4H-silicon carbide, Pd replacing C, 4H structure, h site of the C sublattice, 1e20 uncharged defects per cm³, mean over all directions by HSE06 (partly with r2SCAN force constants) + T-matrix and Boltzmann transport (remark: the same calculation in r2SCAN missed its lab check; from a small supercell, whose images affect the defect strongly) => lattice thermal conductivity at 200 K 202 W/(m K), lattice thermal conductivity at 400 K 111 W/(m K), lattice thermal conductivity at 600 K 81.4 W/(m K)